Q: What does PBE give for Tl4Br3Cl [Pm-3m] (remark: doubtful: it includes the strain energy of another functional's geometry)?
A: The alloy formation enthalpy from the Fm3̄m parent compounds TlBr and TlCl is 4.616 meV per atom.